## BaAgAlSn2 (space group C2)
PBEsol results
V/N: 26.1 Å^3/atom

## tetragonal ordered FeS0.5Te0.5 (space group #99)
rev-vdW-DF2 results
V/N: 18.6 Å^3/atom

## orthorhombic BaAu2SiSe4 (space group #23)
PBEsol results
V/N: 26.3 Å^3/atom

## tetragonal MoWPt6Cu4 (space group #139)
optPBE-vdW results
V/N: 14.6 Å^3/atom

## tetragonal Zn2SnS4 (space group #111)
PBEsol results
V/N: 21.6 Å^3/atom

## monoclinic La2AlSi (space group #11)
PET-MAD-S 1.6 (machine-learned potential) results
V/N: 27.5 Å^3/atom

## Li2NbO3 (space group C2/m)
PBEsol results
V/N: 9.4 Å^3/atom

## orthorhombic Zr7TaCo2Ni2 (space group #35)
r2SCAN results
V/N: 17.8 Å^3/atom

## triclinic CaMgP2Te3Se3 (space group #1)
MACE-MPA-0+D3(BJ) (machine-learned potential) results
V/N: 27.5 Å^3/atom

## triclinic Ag2CdGeSe2Te2 (space group #1)
r2SCAN results
V/N: 29.2 Å^3/atom

## monoclinic Rb2Al2SeS3 (space group #6)
PET-MAD-S 1.6 (machine-learned potential) results
V/N: 32.8 Å^3/atom

## orthorhombic La4NiPt5Mn2Si8 (space group #42)
PBEsol results
V/N: 17.3 Å^3/atom